Simulation summary

1. BaSn2O3 [Imma], (001) surface, 15.4 Å film: DFT (PBEsol) surface energy σ 0.29 J m⁻²
2. SrTa2O6 [C2/m], (010) surface, 7.7 Å film: DFT-LDA (remark: doubtful: it includes the strain energy of another functional's geometry) surface energy σ 1.06 J m⁻²
3. AuAg [Pmma], (001) surface, 10.0 Å film: vdW-DF-cx (remark: doubtful: it includes the strain energy of another functional's geometry) surface energy σ 1.40 J m⁻²
4. Sc3PtNi2(1 0 1) surface [P4/mmm], t_film = 12.0 Å: DFT (PBEsol) surface energy σ 1.90 J m⁻²
5. NbSiSb [P4/nmm], (101) surface, 9.9 Å film: DFT (r2SCAN) surface energy σ 1.66 J m⁻²
6. CoGeTe [Pbca], (001) surface, 5.5 Å film: MACE-MPA-0 (machine-learned potential) surface energy σ 0.43 J m⁻²
7. V5WRu4(1 1 0) surface [P4/mmm], t_film = 6.3 Å: r²SCAN+SOC (remark: doubtful: it includes the strain energy of another functional's geometry) surface energy σ 2.77 J m⁻²
8. dipotassium nickel tetrafluoride (K2NiF4) [I4/mmm], (0 0 1) surface, t_film = 13.0 Å: r²SCAN+rVV10 (remark: not the ground state) surface energy σ 0.30 J m⁻²